## tetragonal NbNi2Mg (space group No. 123)
LDA results
formation energy from the elements: -0.15 eV/atom

## orthorhombic ScRuGa (space group No. 63)
HSEsol results
volume per atom: 16.2 Å³ per atom

## AgHg2InSe4 (space group I-42m), -2% biaxial strain in the (001) plane
r2SCAN+D3(BJ) results
strain energy E_s: 2.570 meV per atom
mean in-plane stress σ_∥ (positive = tensile): -0.730 GPa

## tetragonal Rb2HgSnTe4 (space group No. 121)
PET-OMAD-S (machine-learned potential) results
remark: without LO-TO splitting
highest Γ-point phonon frequency: 184 cm⁻¹

## cubic Li3VSe4 (space group No. 215)
HSE06 results
calculated E_g^dir: 2.811 eV
directional harmonic mean hole mass ⟨1/m_h*⟩⁻¹: 1.445 m_e

## TaAg2 (space group Cmcm)
r2SCAN results
formation energy from the elements: 0.45 eV/atom

## BaSr3Zn2 (space group P4mm), -1% uniaxial strain along [001]
PBEsol+D3(BJ) results
volume per atom: 33.9 Å³ per atom

## orthorhombic ScSn2NbO6 (space group No. 38)
PBEsol results
formation energy from the elements: -2.37 eV/atom